1. indium gallium oxide (amorphous, 2 In per 1 Ga), 24 Ga atoms, defect-free, quenched sample 5: r2SCAN (remark: not checked against measurements; a learned potential made the glass) standard deviation over atoms of the initial-state Ga 1s shift 0.23 eV, lowest initial-state Ga 1s binding-energy shift (relative to their mean) -0.51 eV, highest initial-state Ga 1s binding-energy shift (relative to their mean) 0.45 eV
2. amorphous In-Ga oxide (In:Ga = 1:5), 60 Ga atoms, defect-free, quenched sample 3: r2SCAN (remark: not checked against measurements; a learned potential made the glass) standard deviation over atoms of the initial-state Ga 1s shift 0.26 eV, lowest initial-state Ga 1s binding-energy shift (relative to their mean) -0.65 eV, highest initial-state Ga 1s binding-energy shift (relative to their mean) 0.69 eV